Calculated properties

Cd5ZnSSe5 (R3) / DFT (PBEsol) (remark: doubtful) / mean electronic relative permittivity: 7.467 / long-wavelength refractive index (mean over directions): 2.733